Crystal  Case  Functional  Remark  Result
gas-phase silylation WH2Cp2 + SiH4 → WH2(SiH3)Cp + CpH  -  r²SCAN-D4//ωB97X-D3(BJ)  not checked against measurements; strong spin-orbit coupling is left out  transition-state enthalpy at 298 K (relative to the separated reactants, singlet path, step 2 of 2) 139.4 kJ/mol
gas-phase oxidative addition Ru(Me-amd)2(CO) + HCl → RuH(Me-amd)2Cl(CO)  Me-amd: N,N'-dimethylacetamidinate  r²SCAN-D4//ωB97X-D3(BJ)  the same calculation in ωB97M-V missed its lab check on activation energies; part of the path wasn't followed, so the barrier may be higher; one step's saddle wasn't found in DFT  transition-state enthalpy at 298 K (relative to the separated reactants, singlet path, step 1 of 2) -21.9 kJ/mol
gas-phase protolysis Pt(CH3)3Cp + HCl → Pt(CH3)2CpCl + CH4  -  ωB97M-V//ωB97X-D3(BJ)  this method missed its lab check on activation energies  transition-state enthalpy at 298 K (relative to the separated reactants, singlet path, step 2 of 2) 117.7 kJ/mol
gas-phase silylation Pt(CH3)2(cod) + SiH4 → Pt(SiH3)(CH3)(cod) + CH4  cod: 1,5-cyclooctadiene  PBE0-D3(BJ)//ωB97X-D3(BJ)  not checked against measurements  transition-state enthalpy at 298 K (relative to the separated reactants, singlet path, step 2 of 2) 62.1 kJ/mol
gas-phase oxidative addition of HI to RhH(CO)$_{3}$ to form RhH$_{2}$I(CO)$_{3}$  -  PBE0-D3(BJ)//ωB97X-D3(BJ)  the same calculation in ωB97M-V missed its lab check on activation energies; part of the path wasn't followed, so the barrier may be higher  transition-state enthalpy at 298 K (relative to the separated reactants, singlet path) -22.7 kJ/mol
gas-phase silylation Ir(Me-amd)(CO)2 + SiH4 → Ir(SiH3)(CO)2 + HMe-amd  HMe-amd: N,N'-dimethylacetamidine, Me-amd: N,N'-dimethylacetamidinate  PBE0-D3(BJ)//ωB97X-D3(BJ)  not checked against measurements  transition-state enthalpy at 298 K (relative to the separated reactants, singlet path, step 1 of 2) 30.8 kJ/mol
Pt(CH$_{2}$CHCH$_{2}$)$_{2}$ + Si$_{2}$H$_{6}$ → Pt(CH$_{2}$CHCH$_{2}$)(SiH$_{3}$) + SiH$_{3}$CH$_{2}$CHCH$_{2}$ (silylation, gas phase)  -  ωB97M-V//ωB97X-D3(BJ)  not checked against measurements  transition-state enthalpy at 298 K (relative to the separated reactants, singlet path, step 2 of 2) 2.9 kJ/mol
exchange reaction Rh(CH$_{2}$CHCH$_{2}$)$_{3}$(g) + BH$_{3}$(g) → RhH(CH$_{2}$CHCH$_{2}$)$_{2}$(g) + BH$_{2}$CH$_{2}$CHCH$_{2}$(g)  -  PBE0-D3(BJ)//ωB97X-D3(BJ)  not checked against measurements; a lower saddle may exist  transition-state enthalpy at 298 K (relative to the separated reactants, singlet path, step 1 of 2) -1.9 kJ/mol
gas-phase ligand exchange WH2Cp2 + AlH3 → WH3Cp + AlH2Cp  -  ωB97M-V//ωB97X-D3(BJ)  not checked against measurements; strong spin-orbit coupling is left out  transition-state enthalpy at 298 K (relative to the separated reactants, triplet path, step 1 of 2) 87.9 kJ/mol
the gas-phase ligand exchange SiF4 + AlH(CH3)2 → SiHF3 + Al(CH3)2F  -  r²SCAN-D4//ωB97X-D3(BJ)  not checked against measurements  transition-state enthalpy at 298 K (relative to the separated reactants, singlet path, step 2 of 2) -29.7 kJ/mol
exchange reaction WCl$_{6}$(g) + BH$_{3}$(g) → WHCl$_{5}$(g) + BH$_{2}$Cl(g)  -  CCSD(T)//ωB97X-D3(BJ) (ωB97X-V for some structures)  not checked against measurements; one step's saddle wasn't found in DFT; its basis overbinds saddles with such heavy atoms, so the barrier is probably too low  transition-state enthalpy at 298 K (relative to the separated reactants, singlet path, step 1 of 2) 21.7 kJ/mol
gas-phase addition of BH$_{3}$ to VOCl$_{3}$ to form VH(BH$_{2}$O)Cl$_{3}$  -  CCSD(T)//ωB97X-D3(BJ)  not checked against measurements; one step's saddle wasn't found in DFT; its basis overbinds saddles with such heavy atoms, so the barrier is probably too low  transition-state enthalpy at 298 K (relative to the separated reactants, singlet path, step 2 of 2) 5.0 kJ/mol
gas-phase ligand exchange Pt(MeCp)(CH3)3 + Al(CH3)3 → Pt(CH3)4 + Al(MeCp)(CH3)2  -  PBE0-D3(BJ)//ωB97X-D3(BJ)  not checked against measurements; DFT didn't confirm the whole path  transition-state enthalpy at 298 K (relative to the separated reactants, singlet path, step 1 of 2) 47.9 kJ/mol
gas-phase ligand exchange Ni(CH2CHCH2)Cp + Al(CH3)3 → Ni(CH2CHCH2)(CH3) + Al(CH3)2Cp  -  r²SCAN-D4//ωB97X-D3(BJ)  not checked against measurements  transition-state enthalpy at 298 K (relative to the separated reactants, singlet path, step 1 of 2) 36.6 kJ/mol
gas-phase ligand exchange Ru(EtCp)(dmpd) + AlH3 → RuH(dmpd) + AlH2(EtCp)  dmpd: 2,4-dimethylpentadienyl  r²SCAN-D4//ωB97X-D3(BJ)  not checked against measurements; one step's saddle wasn't found in DFT  transition-state enthalpy at 298 K (relative to the separated reactants, singlet path, step 1 of 2) 27.6 kJ/mol
the gas-phase ligand exchange Pt(CH3)2(cod) + Si2H6 → PtH(CH3)(cod) + CH3SiH2SiH3  cod: 1,5-cyclooctadiene  PW6B95-D3(BJ)//ωB97X-D3(BJ)  not checked against measurements; part of the path wasn't followed, so the barrier may be higher  transition-state enthalpy at 298 K (relative to the separated reactants, singlet path, step 1 of 2) 51.8 kJ/mol
exchange reaction MoCl$_{5}$(g) + BH$_{3}$(g) → MoHCl$_{4}$(g) + BH$_{2}$Cl(g)  -  r²SCAN-D4//ωB97X-D3(BJ)  not checked against measurements  transition-state enthalpy at 298 K (relative to the separated reactants, doublet path, step 2 of 2) -34.1 kJ/mol
gas-phase insertion reaction of SiH$_{2}$ with RhH(CO)$_{4}$ giving Rh(SiH$_{3}$)(CO)$_{4}$  -  CCSD(T)//ωB97X-D3(BJ)  the same calculation in ωB97M-V missed its lab check on activation energies; a lower saddle may exist; its basis overbinds saddles with such heavy atoms, so the barrier is probably too low  transition-state enthalpy at 298 K (relative to the separated reactants, singlet path, step 1 of 2) -38.4 kJ/mol
the gas-phase addition MoO2Br2 + NH3 → Mo(NH2O)(OH)Br2  -  CCSD(T)//ωB97X-D3(BJ)  not checked against measurements; part of the path wasn't followed, so the barrier may be higher; its basis overbinds saddles with such heavy atoms, so the barrier is probably too low  transition-state enthalpy at 298 K (relative to the separated reactants, triplet path, step 1 of 2) 306.1 kJ/mol
the gas-phase ligand exchange GeCl4 + AlH3 → GeHCl3 + AlH2Cl  -  PBE0-D3(BJ)//ωB97X-D3(BJ)  not checked against measurements; part of the path wasn't followed, so the barrier may be higher  transition-state enthalpy at 298 K (relative to the separated reactants, singlet path) -17.5 kJ/mol
formation of MoH(SiH3)(CO)5 from Mo(CO)5 and SiH4 by gas-phase oxidative addition  -  ωB97M-V//ωB97X-D3(BJ)  this method missed its lab check on activation energies; a far lower saddle may exist  transition-state enthalpy at 298 K (relative to the separated reactants, singlet path, step 2 of 2) 14.0 kJ/mol
exchange reaction Ti(CH$_{3}$)Cl$_{3}$(g) + AlH$_{3}$(g) → TiHCl$_{3}$(g) + AlH$_{2}$(CH$_{3}$)(g)  -  ωB97M-V//ωB97X-D3(BJ)  not checked against measurements; a lower saddle may exist  transition-state enthalpy at 298 K (relative to the separated reactants, singlet path, step 1 of 2) 0.6 kJ/mol
gas-phase reaction Hf(CH3O)3Cp + Si(NH2)4 → Hf(CH3O)3(NH2) + Si(NH2)3(cyclo[CHCHCHCHCH])  second reactant: a molecular model of an amino group; surface modeled: silicon nitride  r²SCAN-D4//ωB97X-D3(BJ)  not checked against measurements; another of the model's groups binds in the highest saddle, which may lie too low  transition-state enthalpy at 298 K (relative to the separated reactants, singlet path, step 2 of 2) 87.7 kJ/mol
the gas-phase silylation Rh(C2H4)2(acac) + Si2H6 → Rh(C2H4)2(SiH3) + SiH3OC(CH3)(CHC(CH3)(O))  acac: acetylacetonate  PBE0-D3(BJ)//ωB97X-D3(BJ)  not checked against measurements; a far lower saddle may exist  transition-state enthalpy at 298 K (relative to the separated reactants, singlet path, step 2 of 2) 40.2 kJ/mol
exchange reaction TiF$_{4}$(g) + BCl$_{3}$(g) → TiClF$_{3}$(g) + BCl$_{2}$F(g)  -  PW6B95-D3(BJ)//ωB97X-D3(BJ)  not checked against measurements; part of the path wasn't followed, so the barrier may be higher  transition-state enthalpy at 298 K (relative to the separated reactants, singlet path) 17.6 kJ/mol
exchange reaction WOF$_{4}$(g) + BH$_{3}$(g) → WH(O)F$_{3}$(g) + BH$_{2}$F(g)  -  PBE0-D3(BJ)//ωB97X-D3(BJ)  not checked against measurements  transition-state enthalpy at 298 K (relative to the separated reactants, singlet path, step 2 of 2) -30.7 kJ/mol
protolytic elimination of HF from IrF$_{6}$ + HCl to form IrClF$_{5}$ in the gas phase  -  r²SCAN-D4//ωB97X-D3(BJ)  the same calculation in ωB97M-V missed its lab check on activation energies; one step's saddle wasn't found in DFT; strong spin-orbit coupling is left out  transition-state enthalpy at 298 K (relative to the separated reactants, quartet path, step 2 of 2) 164.2 kJ/mol
the gas-phase ligand exchange Ir(acac)(CO)2 + Al(CH3)2Cl → IrCl(CO)2 + Al(acac)(CH3)2  acac: acetylacetonate  ωB97M-V//ωB97X-D3(BJ)  not checked against measurements  transition-state enthalpy at 298 K (relative to the separated reactants, singlet path, step 1 of 2) -52.6 kJ/mol
exchange reaction Ta(CH$_{3}$)$_{3}$Cl$_{2}$(g) + AlH$_{3}$(g) → TaH(CH$_{3}$)$_{2}$Cl$_{2}$(g) + AlH$_{2}$(CH$_{3}$)(g)  -  PBE0-D3(BJ)//ωB97X-D3(BJ)  not checked against measurements; one step's saddle wasn't found in DFT  transition-state enthalpy at 298 K (relative to the separated reactants, singlet path, step 2 of 2) -51.3 kJ/mol
gas-phase ligand exchange MoH2Cp2 + AlH3 → MoH3Cp + AlH2Cp  -  PW6B95-D3(BJ)//ωB97X-D3(BJ)  not checked against measurements  transition-state enthalpy at 298 K (relative to the separated reactants, singlet path, step 1 of 2) 73.7 kJ/mol
the gas-phase protolysis Mo(CH2CHCH2)Cp(CO)2 + HCl → MoCpCl(CO)2 + CH3CHCH2  -  PBE0-D3(BJ)//ωB97X-D3(BJ)  the same calculation in ωB97M-V missed its lab check on activation energies  transition-state enthalpy at 298 K (relative to the separated reactants, singlet path, step 1 of 2) 71.2 kJ/mol
gas-phase oxidative addition Ir(EtCp) + CH4 → IrH(EtCp)(CH3)  -  CCSD(T)//ωB97X-D3(BJ)  the same calculation in ωB97M-V missed its lab check on activation energies; strong spin-orbit coupling is left out; its basis overbinds saddles with such heavy atoms, so the barrier is probably too low  transition-state enthalpy at 298 K (relative to the separated reactants, singlet path, step 2 of 2) -73.1 kJ/mol